First-principles data

With r2SCAN+U and HSE06, we obtain for doubly ordered perovskite NaYNiWO6 (remark: signs depend on the cell's orientation) a piezoelectric stress coefficient (e14) of 0.05 C/m², a piezoelectric stress coefficient (e16) of 0.22 C/m², a piezoelectric stress coefficient (e21) of 0.52 C/m², a piezoelectric stress coefficient (e22) of 0.47 C/m², a piezoelectric stress coefficient (e23) of 0.38 C/m² and a piezoelectric stress coefficient (e25) of -0.17 C/m².
With HSE06 with spin–orbit coupling, we obtain for p-type conduction in BaSr2O3 (space group Immm, No. 71) a Seebeck coefficient at 600 K (doping 1e+18 per cm³) of 762 μV/K, a Seebeck coefficient at 600 K (doping 1e+19 per cm³) of 564 μV/K, a Seebeck coefficient at 600 K (doping 1e+20 per cm³) of 365 μV/K and a Seebeck coefficient at 600 K (doping 1e+21 per cm³) of 160 μV/K.